Task: estimate the HSE06 + SOC result for p-type carriers in ZnAu₂O₄ in #88.
Answer: absolute Seebeck coefficient S(T = 300 K) at doping level N = 1e+18 cm⁻³ 693 uV/K, absolute Seebeck coefficient S(T = 300 K) at doping level N = 1e+19 cm⁻³ 496 uV/K, absolute Seebeck coefficient S(T = 300 K) at doping level N = 1e+20 cm⁻³ 305 uV/K and absolute Seebeck coefficient S(T = 300 K) at doping level N = 1e+21 cm⁻³ 124 uV/K

Task: estimate the HSE06 + SOC result for holes in Ba2BiSbS5 in Cmc21.
Answer: absolute Seebeck coefficient S(T = 300 K) at doping level N = 1e+18 cm⁻³ 401 uV/K, absolute Seebeck coefficient S(T = 300 K) at doping level N = 1e+19 cm⁻³ 326 uV/K, absolute Seebeck coefficient S(T = 300 K) at doping level N = 1e+20 cm⁻³ 132 uV/K and absolute Seebeck coefficient S(T = 300 K) at doping level N = 1e+21 cm⁻³ 11 uV/K